Calculated properties

r2SCAN with HSE06 band edges run on Ga₂SrSi₂O₈ (P2₁/c), Li_Sr center (remark: further charges may be stable) finished: ε(-/0) − Ev = 1.74 eV, Ec − ε(-/0) = 4.23 eV